We ran r2SCAN with spin-orbit coupling on orthorhombic BaSi₂ in Pnma, orthorhombic (temperature: 300, doping: 20) and found that its electron conductivity effective mass m*_c (n = 10²⁰ cm⁻³, T = 300 K) is 0.83 m_e, its maximum n-type power factor at room temperature (τ = 10 fs) is 14.6 μW/(cm K²), its (S²σ)_max for electron doping along the highest-PF axis (CRTA, τ = 10 fs, T = 300 K) is 25.9 μW/(cm K²), its p-type conductivity mass at room temperature and a doping level of 10²⁰ cm⁻³ is 0.80 m_e, its p-type PF_max (300 K, τ = 10 fs) is 5.9 μW/(cm K²) and its maximum p-type power factor along the best axis at room temperature (τ = 10 fs) is 13.6 μW/(cm K²).